Crystal; Space group; Method; Reflectance (λ = 450 nm) [%]; Reflectance (λ = 550 nm) [%]; Reflectance (λ = 633 nm) [%]; Reflectance (λ = 650 nm) [%]
tetragonal Pt₈Zn₂As; #123; r²SCAN; 65; 66; 68; 68
cubic Rb₂CaNpO₆; #225; r²SCAN; 27; 17; 12; 12
cubic TaRuRhZn; #216; r²SCAN; 53; 50; 53; 54
monoclinic In₆Sn₅; #12; r²SCAN; 82; 82; 83; 83
Sc2CuZn; P4/mmm; r²SCAN; 41; 40; 44; 45
tetragonal MgRu₂Ga₂; #127; r²SCAN; 36; 47; 58; 59
V8Cr2Ir; C2/m; r²SCAN; 56; 59; 60; 60
monoclinic Ba₂Pt₆SiSb; #12; r²SCAN; 52; 54; 54; 54
rhombohedral LaPdPtAl; #160; r²SCAN; 48; 46; 59; 59
Sc2Pd4GaAl; P4/mmm; r²SCAN; 33; 32; 58; 63
Ce5Al; P6/mmm; r²SCAN; 60; 65; 65; 65
Hf2MoNi; P4/mmm; r²SCAN; 45; 53; 54; 55